DFT results

rhombohedral Ba3Sc4O9 (barium scandium oxide) (R-3m) by GGA-PBEsol => Hill shear modulus 67.12 GPa, E_VRH 171.8 GPa, elastic modulus C11 242.7 GPa, elastic modulus C12 81.20 GPa
triclinic Ti-Nb-Mo compound Ti4Nb2Mo (P-1) by PET-OMAD-S (machine-learned potential) => Hill shear modulus 23.71 GPa, E_VRH 66.86 GPa, isotropic Poisson ratio (VRH) 0.410, longitudinal wave speed c_L in a polycrystal 4.782 km s⁻¹, transverse acoustic velocity v_T in polycrystalline form 1.867 km s⁻¹, θ_D^el 247.5 K
monoclinic In2Al2BAs3P2 (Cm) by PET-OMat-S+D3(BJ) (machine-learned potential) => Hill shear modulus 38.19 GPa, E_VRH 97.95 GPa, maximum zone-centre phonon frequency ω_max of the modelled cell 659.2 cm^-1, mixing energy relative to In2Al2BP5 and In2Al2BAs5 in the Cm structure 12.84 meV atom⁻¹, isotropic Poisson ratio (VRH) 0.282, empirically estimated Vickers hardness 5.767 GPa
rhombohedral Mn-Fe-Co compound Mn2Fe4Co (R3m) by MEAM (force field) => Hill shear modulus 49.18 GPa, E_VRH 134.5 GPa, elastic modulus C11 253.8 GPa, elastic modulus C12 131.8 GPa, elastic modulus C13 116.9 GPa, elastic modulus C33 283.4 GPa
monoclinic SrW2O6 (strontium tungsten oxide) (C2/m) by GGA-PBEsol => Hill shear modulus 48.40 GPa, E_VRH 126.6 GPa, isotropic Poisson ratio (VRH) 0.308, longitudinal wave speed c_L in a polycrystal 4.875 km s⁻¹, transverse acoustic velocity v_T in polycrystalline form 2.568 km s⁻¹
orthorhombic Ru-Pd-Pt compound RuPd2Pt6 (Immm) by PET-OMat-S (machine-learned potential) => Hill shear modulus 63.05 GPa, E_VRH 172.7 GPa, maximum zone-centre phonon frequency ω_max of the modelled cell 180.6 cm^-1, mixing energy relative to RuPt8 and RuPd8 in the I4/mmm structure -15.94 meV atom⁻¹, isotropic Poisson ratio (VRH) 0.370, longitudinal wave speed c_L in a polycrystal 4.133 km s⁻¹
orthorhombic V-W-Sn compound V4W4Sn (Imm2) by PET-OMAD-S (machine-learned potential) => Hill shear modulus 74.22 GPa, E_VRH 199.3 GPa, maximum zone-centre phonon frequency ω_max of the modelled cell 320.9 cm^-1, mixing energy relative to V8Sn and W8Sn in the I4/mmm structure -55.74 meV atom⁻¹, isotropic Poisson ratio (VRH) 0.343, longitudinal wave speed c_L in a polycrystal 4.878 km s⁻¹
rhombohedral Ba-Pt-Zn-In compound BaPtZnIn (R3m) by MACE-MPA-0 (machine-learned potential) => Hill shear modulus 20.23 GPa, E_VRH 53.68 GPa, elastic modulus C11 90.45 GPa, elastic modulus C12 50.10 GPa, elastic modulus C13 32.60 GPa, elastic modulus C33 65.64 GPa